[DFT (PBEsol)] As1 Cd1 P1 Sn1 (#160), [0001] axis strained by -2.4%, remaining dimensions unchanged: avg. NN distance rNN = 2.543 angstrom, shortest center-to-vertex distance in the P coordination polyhedron = 2.565 angstrom, longest P bond length in the first coordination shell = 2.632 angstrom
[DFT (PBEsol)] O5 Ti1 W1 (#26), sheared by +2.25% between the [001] and [010] axes: avg. NN distance rNN = 1.790 angstrom, shortest center-to-vertex distance in the W coordination polyhedron = 1.720 angstrom, longest W bond length in the first coordination shell = 1.881 angstrom
[DFT (PBEsol)] GeCO4 (P21), on the lattice of SiCO4: avg. NN distance rNN = 1.499 angstrom, mean distance between the germanium site and the 4 closest atoms = 1.765 angstrom
[DFT (r2SCAN)] La1 Nb1 O8 Si2 (#119), in the YSi2NbO8 lattice: avg. NN distance rNN = 1.706 angstrom, mean distance between the lanthanum site and the 8 closest atoms = 2.341 angstrom
[DFT (PBEsol)] Hf1 N3 Ti1 Zr1 (#156), [0001] axis strained by +2%, remaining dimensions unchanged: avg. NN distance rNN = 2.205 angstrom, shortest center-to-vertex distance in the Zr coordination polyhedron = 2.265 angstrom, longest Zr bond length in the first coordination shell = 2.299 angstrom
[DFT (r2SCAN)] B1 indium monoantimonide, (001) in-plane biaxial strain of +1.5%, no out-of-plane cell relaxation: avg. NN distance rNN = 3.044 angstrom, shortest center-to-vertex distance in the In coordination polyhedron = 3.044 angstrom, longest In bond length in the first coordination shell = 3.089 angstrom
[DFT (LDA)] tin(II) oxide, 2D form, biaxial strain ε∥ = +0.5%: avg. NN distance rNN = 2.117 angstrom, separation of the outermost nuclei along the surface normal = 2.682 angstrom, shortest center-to-vertex distance in the O coordination polyhedron = 2.117 angstrom, longest O bond length in the first coordination shell = 2.159 angstrom
[DFT (PBE)] HfSi2O6 (C222), +4.5% shear strain between [001] and [100]: avg. NN distance rNN = 1.664 angstrom, shortest center-to-vertex distance in the Hf coordination polyhedron = 1.939 angstrom, longest Hf bond length in the first coordination shell = 1.949 angstrom
[DFT (PBE)] double perovskite strontium copper tungstate, [100] axis strained by +3%, remaining dimensions unchanged: avg. NN distance rNN = 2.100 angstrom, shortest center-to-vertex distance in the Cu coordination polyhedron = 2.026 angstrom, longest Cu bond length in the first coordination shell = 2.042 angstrom
[DFT (PBE)] rutile hafnium(IV) oxide (#136), (001) in-plane biaxial strain of +3%, no out-of-plane cell relaxation: avg. NN distance rNN = 2.124 angstrom, shortest center-to-vertex distance in the O coordination polyhedron = 2.124 angstrom, longest O bond length in the first coordination shell = 2.177 angstrom
[DFT (PBE)] Be3 S4 Se2 Zn3 (#8), [001] axis strained by +1%, remaining dimensions unchanged: avg. NN distance rNN = 2.198 angstrom, shortest center-to-vertex distance in the S coordination polyhedron = 2.103 angstrom, longest S bond length in the first coordination shell = 2.393 angstrom
[DFT (PBEsol)] Hf1 O8 Zr3 (#115), (001) in-plane biaxial strain of +1.5%, no out-of-plane cell relaxation: avg. NN distance rNN = 2.084 angstrom, shortest center-to-vertex distance in the O coordination polyhedron = 2.080 angstrom, longest O bond length in the first coordination shell = 2.086 angstrom
[DFT (PBEsol)] K1 La1 Nb1 O6 Ru1 (#216), [111] axis strained by +3%, remaining dimensions unchanged: avg. NN distance rNN = 2.120 angstrom, shortest center-to-vertex distance in the Nb coordination polyhedron = 1.965 angstrom, longest Nb bond length in the first coordination shell = 2.001 angstrom
[DFT (PBEsol)] copper indium phosphorus selenide, 2D form, uniaxial Δa/a0 = +1%, with a the shortest lattice vector: avg. NN distance rNN = 2.303 angstrom, separation of the outermost nuclei along the surface normal = 3.374 angstrom, shortest center-to-vertex distance in the Se coordination polyhedron = 2.206 angstrom, longest Se bond length in the first coordination shell = 2.210 angstrom, in-plane transverse strain = -0.360 %
[DFT (PBE)] bismuth sulphide, 2D form, uniaxial Δa/a0 = +3%, with a the shortest lattice vector: avg. NN distance rNN = 2.790 angstrom, separation of the outermost nuclei along the surface normal = 6.556 angstrom, shortest center-to-vertex distance in the Bi coordination polyhedron = 2.736 angstrom, longest Bi bond length in the first coordination shell = 3.018 angstrom, in-plane transverse strain = -0.805 %
[DFT (PBEsol)] Cd2 La1 Na1 P4 Zn2 (#6), [010] axis strained by +3%, remaining dimensions unchanged: avg. NN distance rNN = 2.599 angstrom, shortest center-to-vertex distance in the Cd coordination polyhedron = 2.550 angstrom, longest Cd bond length in the first coordination shell = 2.640 angstrom
[PBE+D3(BJ)] SnSSe (Cm), +2.4% biaxial strain in the (100) plane, other dimensions held: avg. NN distance rNN = 2.641 angstrom, shortest center-to-vertex distance in the Sn coordination polyhedron = 2.583 angstrom, longest Sn bond length in the first coordination shell = 2.757 angstrom
[rev-vdW-DF2] BN (P-6m2), +0.75% shear strain between [1-100] and [0001]: avg. NN distance rNN = 1.449 angstrom, shortest center-to-vertex distance in the B coordination polyhedron = 1.449 angstrom, longest B bond length in the first coordination shell = 1.450 angstrom
[DFT (PBE)] zinc monoxide (#216), [111] axis strained by +1.6%, remaining dimensions unchanged: avg. NN distance rNN = 2.010 angstrom, shortest center-to-vertex distance in the Zn coordination polyhedron = 2.010 angstrom, longest Zn bond length in the first coordination shell = 2.014 angstrom
[DFT (PBE)] InAlPSb (R3m), +2% uniaxial strain along [11-20], other dimensions held: avg. NN distance rNN = 2.518 angstrom, shortest center-to-vertex distance in the In coordination polyhedron = 2.634 angstrom, longest In bond length in the first coordination shell = 2.870 angstrom
[DFT (PBEsol)] O4 Sn1 Zr1 (#5), in the GeSnO4 lattice (remark: doubtful): avg. NN distance rNN = 1.933 angstrom, mean distance between the zirconium site and the 4 closest atoms = 1.944 angstrom
[DFT (PBEsol)] As1 Ga1 In2 P2 (#156), (10-10) in-plane biaxial strain of +3%, no out-of-plane cell relaxation: avg. NN distance rNN = 2.533 angstrom, shortest center-to-vertex distance in the As coordination polyhedron = 2.506 angstrom, longest As bond length in the first coordination shell = 2.620 angstrom
[DFT (PBEsol)] La1 Rh5 (#191), in the LaCo5 lattice: avg. NN distance rNN = 2.494 angstrom, average distance from the Rh site to the atoms in its nearest-neighbour shell = 2.437 angstrom
[PBE+D3(BJ)] Ga4 S1 Se2 Te1 (#156): avg. NN distance rNN = 2.467 angstrom, length of lattice vector a = 3.812 angstrom, lattice parameter c = 15.84 angstrom, mean distance between the gallium site and the 4 closest atoms = 2.485 angstrom
[DFT (LDA)] Cr2As (P4/nmm), +2% biaxial strain in the (001) plane, other dimensions held: avg. NN distance rNN = 2.440 angstrom, shortest center-to-vertex distance in the Cr coordination polyhedron = 2.412 angstrom, longest Cr bond length in the first coordination shell = 2.678 angstrom
[DFT (PBEsol)] Cd5HgS6 (Cm), +1.5% biaxial strain in the (001) plane, other dimensions held: avg. NN distance rNN = 2.550 angstrom, shortest center-to-vertex distance in the Cd coordination polyhedron = 2.547 angstrom, longest Cd bond length in the first coordination shell = 2.555 angstrom
[DFT (PBE)] Ba1 Hf3 O9 Sr2 (#65), in the BaSr2Ti3O9 lattice: avg. NN distance rNN = 2.136 angstrom, mean distance between the hafnium site and the 6 closest atoms = 1.987 angstrom
[DFT (PBEsol)] Co4 Cu1 Ta2 Ti3 (#99), in the Ti3Ta2Ru4Cu lattice: avg. NN distance rNN = 2.643 angstrom, average distance from the Co site to the atoms in its nearest-neighbour shell = 2.769 angstrom
[DFT (PBE)] C3 Nb3 Si1 Ta1 (#156), in the Nb3VC3Si lattice: avg. NN distance rNN = 2.239 angstrom, average distance from the Ta site to the atoms in its nearest-neighbour shell = 2.199 angstrom
[DFT (PBEsol)] C6 Mo3 Ta2 Zr1 (#10), (001) in-plane biaxial strain of +2.4%, no out-of-plane cell relaxation: avg. NN distance rNN = 2.200 angstrom, shortest center-to-vertex distance in the C coordination polyhedron = 2.173 angstrom, longest C bond length in the first coordination shell = 2.335 angstrom
[DFT (PBE)] Mn2 Zr1 (#227), in the ZrZn2 lattice: avg. NN distance rNN = 2.767 angstrom, mean distance between the manganese site and the 6 closest atoms = 2.617 angstrom
[DFT (r2SCAN)] Nb1 O4 W1 (#31), sheared by +4.5% between the [100] and [001] axes: avg. NN distance rNN = 1.986 angstrom, shortest center-to-vertex distance in the O coordination polyhedron = 1.963 angstrom, longest O bond length in the first coordination shell = 2.088 angstrom